Q: What does PET-OMat-S (machine-learned potential) give for a neutral Y vacancy (20-fold site) in monoclinic Ni2Ir7Y3 (C2/m, No. 12) (36-atom supercell, referenced to the pure elements)?
A: The defect formation enthalpy ΔH_f is 5.06 eV.

Q: What does PBEsol give for a neutral Au-on-Ga antisite in AuCu5Ga2 (I4/mmm) (32-atom cell)?
A: The average DOS within approximately ±0.4 eV of the Fermi level is 0.305 states/eV per atom.